Computed values

[r2SCAN meta-GGA] BaAuAlGe2 (I4mm), Au-197 Mossbauer data: Mössbauer quadrupole splitting of gold = -0.77 mm/s, electric field gradient (EFG) Vzz at gold nuclei = -7.25 ×10²¹ V/m², Au quadrupolar asymmetry parameter ηQ = 0.00